compound, space group, system, theory, remark, result
Te2Se, #186, under uniaxial strain of +3% in the [0001] direction, r2SCAN+rVV10, -, E_strain 1.970 meV/atom; uniaxial stress (tension positive) 0.692 GPa
HgZn5S5Se, #156, under uniaxial strain of -1.6% in the [0001] direction, DFT (LDA), -, E_strain 2.059 meV/atom; uniaxial stress (tension positive) -1.953 GPa
W4S3Se5, #6, ε_biax = +1.6% in the (001) plane, PET-MAD-S 1.6+D3(BJ) (machine-learned potential), -, E_strain 8.211 meV/atom; average in-plane stress (σxx + σyy)/2 (tensile > 0) 4.091 GPa
Cu3Au-type Ni3Sn, -, ε_biax = +0.5% in the (001) plane, SevenNet-l3i5 (machine-learned potential), -, E_strain 0.369 meV/atom; average in-plane stress (σxx + σyy)/2 (tensile > 0) 0.903 GPa
CrNbCN, #123, ε_biax = +0.8% in the (001) plane, SevenNet-l3i5 (machine-learned potential), -, E_strain 2.655 meV/atom; average in-plane stress (σxx + σyy)/2 (tensile > 0) 5.133 GPa
Sn9Si7, #156, ε_biax = -0.75% in the (0001) plane, GFN1-xTB (tight binding), -, E_strain 0.942 meV/atom; average in-plane stress (σxx + σyy)/2 (tensile > 0) -0.526 GPa
Sn2Ge3Se2Te3, #44, under uniaxial strain of +3% in the [001] direction, DFT-PBEsol, -, E_strain 2.804 meV/atom; uniaxial stress (tension positive) 1.097 GPa
Ta2Co, #140, under uniaxial strain of +1.5% in the [110] direction, DFT-r2SCAN, -, E_strain 1.920 meV/atom; uniaxial stress (tension positive) 2.593 GPa
BiNiO3, R3c, +1% uniaxial strain along [0001], DFT-r2SCAN, -, E_strain 0.452 meV/atom; uniaxial stress (tension positive) 1.590 GPa
Ca4Sb2S, #122, ε_biax = +1% in the (001) plane, DFT-r2SCAN, -, E_strain 1.642 meV/atom; average in-plane stress (σxx + σyy)/2 (tensile > 0) 0.961 GPa
La5Y3Sb8, R-3m, +1.5% biaxial strain in the (0001) plane, DFT-HSE06, -, E_strain 4.199 meV/atom; average in-plane stress (σxx + σyy)/2 (tensile > 0) 1.392 GPa
Bi2O3, #114, +1% biaxial (001) strain at constant perpendicular cell length, DFT-PBEsol, -, E_strain 0.249 meV/atom; average in-plane stress (σxx + σyy)/2 (tensile > 0) 0.627 GPa
CsBe4As3, #123, "uniaxial ε_[001] = +3%, ε⊥ = 0", PET-MAD-S 1.6 (machine-learned potential), -, E_strain 3.812 meV/atom; uniaxial stress (tension positive) 2.131 GPa
ZrPtSi, #62, under uniaxial strain of +3.6% in the [100] direction, optPBE-vdW, -, E_strain 12.22 meV/atom; uniaxial stress (tension positive) 6.321 GPa
PbGeSi, #164, ε_biax = +1.2% in the (0001) plane, DFT-HSE06, doubtful, E_strain 1.358 meV/atom
UCuSn, #194, ε_biax = +3% in the (0001) plane, CHGNet 0.3.0 (machine-learned potential), -, E_strain 5.922 meV/atom; average in-plane stress (σxx + σyy)/2 (tensile > 0) 3.021 GPa
AgHg2GaTe4, #121, ε_biax = -1.5% in the (001) plane, mBEEF, -, E_strain 2.735 meV/atom; average in-plane stress (σxx + σyy)/2 (tensile > 0) -0.737 GPa
Rb2KAg3Sb2, #166, +2% biaxial (10-10) strain at constant perpendicular cell length, PET-OMat-S (machine-learned potential), -, E_strain 3.321 meV/atom; average in-plane stress (σxx + σyy)/2 (tensile > 0) 0.725 GPa
FeCo9Pt2, #156, ε_biax = +3% in the (11-20) plane, MACE-MPA-0 (machine-learned potential), -, E_strain 23.53 meV/atom; average in-plane stress (σxx + σyy)/2 (tensile > 0) 10.06 GPa
Au6In5Bi, #155, under uniaxial strain of +4.5% in the [1-100] direction, DFT-HSE06, doubtful, E_strain 5.567 meV/atom
MgZn4O5, #71, ε_biax = +2% in the (001) plane, MACE-MPA-0+D3(BJ) (machine-learned potential), -, E_strain 7.716 meV/atom; average in-plane stress (σxx + σyy)/2 (tensile > 0) 6.167 GPa
Sr3BiO6, #148, under uniaxial strain of -1% in the [0001] direction, DFT (LDA), -, E_strain 0.488 meV/atom; uniaxial stress (tension positive) -0.812 GPa
Ga7AlSe5S3, #156, under +4.5% shear between [1-100] and [11-20], PET-OMat-S+D3(BJ) (machine-learned potential), -, E_strain 5.348 meV/atom; stress in shear 1.607 GPa
CdHg3Te4, #31, ε_biax = -1.5% in the (001) plane, DFT-PBEsol, -, E_strain 3.839 meV/atom; average in-plane stress (σxx + σyy)/2 (tensile > 0) -1.161 GPa